rhombohedral SnScS3 (#148)
functional: r²SCAN
electron mass in the lightest direction: 0.50 mₑ
electron mass in the heaviest direction: 16.12 mₑ
electrons' distance to the next band at their edge: 1.13 eV
electrons' least distance to the next band, among the states near their edge: 0.94 eV
distance from the electrons' edge to the other spin's: 0.00 eV
hole mass in the lightest direction: 0.46 mₑ